Simulation summary

r²SCAN+rVV10 gives a gain peak (mostly the rock of CH3 bonded to O) in the infrared difference spectrum (after less before, reacting groups only, field normal to the surface, 20 cm-1 line width) of the step O-H* + Hf(MeCp)2Me(OMe) → O-Hf(MeCp)Me(OMe)* + MeCpH on α-cristobalite SiO2(101) with 4.9 single silanols per nm² (1.6 nm² cell) (remark: such values missed their lab check in r2SCAN+rVV10; the product may have lower forms) a harmonic vibrational wavenumber ν̃ of 1183 cm⁻¹.